Calculated properties

According to r²SCAN, a Zn atom (bonded to 4 O; 3.33 Å from the defect) at an O vacancy with one H 4.2 Å away (charge -1; as H on metal; the missing O was bonded to 2 In, 1 Ga and 1 Zn; the metals nearest to the vacant site are In at 1.6 Å, In at 2.0 Å, Zn at 2.2 Å, Ga at 3.3 Å and Ga at 3.4 Å) in amorphous form of InGaZnO₄ (remark: not checked against measurements; a learned potential made the glass; metals trap two of the electrons, and in HSE06 such forms are almost never as stable as charge +1; without the cell's charged background, about 0.2 eV higher per unit of positive charge; with the core hole its sign may differ) has an initial-state Zn 1s core-level binding energy shift relative to the Zn average in the defect-free film of 0.13 eV and an initial-state Zn 1s core-level binding energy shift relative to the same atom in the defect-free structure of 0.26 eV. According to r²SCAN, a Zn atom (bonded to 4 O; 2.62 Å from the defect) at interstitial H (charge -1; as a hydroxyl; nearest metals Zn at 2.5 Å, Zn at 2.6 Å, In at 2.7 Å, In at 2.8 Å and In at 3.1 Å) in amorphous oxide with a metal composition of In:Ga:Zn = 1:3:6 (remark: not checked against measurements; a learned potential made the glass; metals trap two of the electrons, and in HSE06 such forms are almost never as stable as charge +1; without the cell's charged background, about 0.2 eV higher per unit of positive charge; with the core hole its sign may differ) has an initial-state Zn 1s core-level binding energy shift relative to the Zn average in the defect-free film of -0.16 eV and an initial-state Zn 1s core-level binding energy shift relative to the same atom in the defect-free structure of 0.16 eV. According to r²SCAN, a Zn atom (bonded to 5 O; 3.96 Å from the defect) at an O vacancy holding two H (charge +2; as one H on metal and a hydroxyl; the missing O was bonded to 4 Zn; nearest metals Zn at 1.9 Å, Zn at 1.9 Å, Zn at 2.0 Å, Zn at 2.0 Å and Ga at 3.6 Å) in amorphous oxide with a metal composition of In:Ga:Zn = 5:1:6 (remark: not checked against measurements; a learned potential made the glass; without the cell's charged background, about 0.2 eV higher per unit of positive charge; with the core hole its sign may differ) has an initial-state Zn 1s core-level binding energy shift relative to the Zn average in the defect-free film of -0.15 eV and an initial-state Zn 1s core-level binding energy shift relative to the same atom in the defect-free structure of 0.15 eV. At the r²SCAN level, a Zn atom (bonded to 4 O; 3.97 Å from the defect) at an O vacancy (charge 0; the missing O was bonded to 1 In and 3 Zn; nearest metals Zn at 1.3 Å, Zn at 1.5 Å, Zn at 2.1 Å, In at 2.6 Å and In at 3.4 Å) in non-crystalline In-Zn oxide of metal composition In:Zn = 1:5 (remark: not checked against measurements; a learned potential made the glass; includes a lasting rearrangement of the glass; with the core hole its sign may differ) shows an initial-state Zn 1s core-level binding energy shift relative to the Zn average in the defect-free film of -0.10 eV and an initial-state Zn 1s core-level binding energy shift relative to the same atom in the defect-free structure of 0.05 eV. According to r²SCAN, a Zn atom (bonded to 3 O and 1 H; to 4 O without the defect; 1.85 Å from the defect) at an O vacancy holding one H (charge -1; as H on metal; the missing O was bonded to 4 Zn; nearest metals Zn at 1.8 Å, Zn at 1.8 Å, Zn at 2.0 Å, Zn at 2.1 Å and Zn at 2.9 Å) in non-crystalline In-Zn oxide of metal composition In:Zn = 1:2 (remark: not checked against measurements; a learned potential made the glass; it may ionize in a larger cell; metals trap two of the electrons, and in HSE06 such forms are almost never as stable as charge +1; without the cell's charged background, about 0.2 eV higher per unit of positive charge; with the core hole its sign may differ) has an initial-state Zn 1s core-level binding energy shift relative to the Zn average in the defect-free film of 0.72 eV and an initial-state Zn 1s core-level binding energy shift relative to the same atom in the defect-free structure of 0.84 eV. At the r²SCAN level, a Zn atom (bonded to 5 O; to 4 O without the defect; 3.76 Å from the defect) at an O vacancy (charge +2; the missing O was bonded to 2 In and 2 Zn; nearest metals Zn at 1.8 Å, In at 2.6 Å, Zn at 2.6 Å, In at 2.7 Å and In at 3.4 Å) in amorphous oxide with a metal composition of In:Ga:Zn = 2:1:3 (remark: not checked against measurements; a learned potential made the glass; includes a lasting rearrangement of the glass; without the cell's charged background, about 0.2 eV higher per unit of positive charge; with the core hole its sign may differ) shows an initial-state Zn 1s core-level binding energy shift relative to the Zn average in the defect-free film of 0.03 eV and an initial-state Zn 1s core-level binding energy shift relative to the same atom in the defect-free structure of -0.14 eV. According to r²SCAN, a Zn atom (bonded to 4 O; 3.38 Å from the defect) at an O vacancy holding two H (charge 0; as two H on metals; the missing O was bonded to 1 In and 2 Zn; nearest metals Zn at 2.0 Å, In at 2.0 Å, Zn at 2.3 Å, In at 3.2 Å and Ga at 3.5 Å) in amorphous oxide with a metal composition of In:Ga:Zn = 3:1:2 (remark: not checked against measurements; a learned potential made the glass; with the core hole its sign may differ) has an initial-state Zn 1s core-level binding energy shift relative to the Zn average in the defect-free film of 0.06 eV and an initial-state Zn 1s core-level binding energy shift relative to the same atom in the defect-free structure of 0.01 eV. At the r²SCAN level, a Zn atom (neighbours O at 1.88, 1.89 and 1.95 Å; nearest metal Ga at 2.95 Å; 2.3 Å from the defect) at an O vacancy (charge +2; the missing O was bonded to 1 Ga and 3 Zn; nearest metals Zn at 2.2 Å, Zn at 2.3 Å, Zn at 2.3 Å, Ga at 2.7 Å and Zn at 3.2 Å) in amorphous oxide with a metal composition of In:Ga:Zn = 1:1:2 (remark: not checked against measurements; a learned potential made the glass; without the cell's charged background, about 0.2 eV higher per unit of positive charge; with the core hole its sign may differ) shows an initial-state Zn 1s core-level binding energy shift relative to the Zn average in the defect-free film of 1.02 eV and an initial-state Zn 1s core-level binding energy shift relative to the same atom in the defect-free structure of 1.17 eV. According to r²SCAN, a Zn atom (bonded to 4 O; 3.51 Å from the defect) at an O vacancy with one H 2.2 Å away (charge -1; as H on metal; the missing O was bonded to 2 In and 1 Zn; the metals nearest to the vacant site are Zn at 1.7 Å, In at 1.7 Å, In at 1.9 Å, Zn at 3.1 Å and Zn at 3.5 Å) in non-crystalline In-Zn oxide of metal composition In:Zn = 1:1 (remark: not checked against measurements; a learned potential made the glass; it may ionize in a larger cell; metals trap two of the electrons, and in HSE06 such forms are almost never as stable as charge +1; without the cell's charged background, about 0.2 eV higher per unit of positive charge; with the core hole its sign may differ) has an initial-state Zn 1s core-level binding energy shift relative to the Zn average in the defect-free film of 0.02 eV and an initial-state Zn 1s core-level binding energy shift relative to the same atom in the defect-free structure of -0.04 eV. According to r²SCAN, a Zn atom (bonded to 5 O; 3.59 Å from the defect) at interstitial H (charge -1; as H on metal; nearest metals In at 1.9 Å, In at 2.0 Å, In at 2.9 Å, Zn at 3.1 Å and Zn at 3.4 Å) in non-crystalline In-Zn oxide of metal composition In:Zn = 5:1 (remark: not checked against measurements; a learned potential made the glass; usually not the lowest form at this charge; without the cell's charged background, about 0.2 eV higher per unit of positive charge; with the core hole its sign may differ) has an initial-state Zn 1s core-level binding energy shift relative to the Zn average in the defect-free film of 0.07 eV and an initial-state Zn 1s core-level binding energy shift relative to the same atom in the defect-free structure of -0.03 eV. According to r²SCAN, a Zn atom (bonded to 4 O; to 5 O without the defect; 2.89 Å from the defect) at interstitial H (charge -1; as a hydroxyl; nearest metals Ga at 2.5 Å, Ga at 2.5 Å, Ga at 2.7 Å, Ga at 2.9 Å and Zn at 2.9 Å) in amorphous oxide with a metal composition of In:Ga:Zn = 1:4:1 (remark: not checked against measurements; a learned potential made the glass; metals trap two of the electrons, and in HSE06 such forms are almost never as stable as charge +1; includes a lasting rearrangement of the glass; without the cell's charged background, about 0.2 eV higher per unit of positive charge; with the core hole its sign may differ) has an initial-state Zn 1s core-level binding energy shift relative to the Zn average in the defect-free film of 0.29 eV and an initial-state Zn 1s core-level binding energy shift relative to the same atom in the defect-free structure of -0.01 eV. According to r²SCAN, a Zn atom (bonded to 3 O and 1 H; to 5 O without the defect; 1.72 Å from the defect) at an O vacancy holding one H (charge +1; as H on metal; the missing O was bonded to 1 Ga and 3 Zn; nearest metals Zn at 1.7 Å, Zn at 2.3 Å, Zn at 2.5 Å, Zn at 2.6 Å and Ga at 3.3 Å) in non-crystalline Ga-Zn oxide of metal composition Ga:Zn = 1:2 (remark: not checked against measurements; a learned potential made the glass; includes a lasting rearrangement of the glass; without the cell's charged background, about 0.2 eV higher per unit of positive charge; with the core hole its sign may differ) has an initial-state Zn 1s core-level binding energy shift relative to the Zn average in the defect-free film of 0.65 eV and an initial-state Zn 1s core-level binding energy shift relative to the same atom in the defect-free structure of 0.62 eV.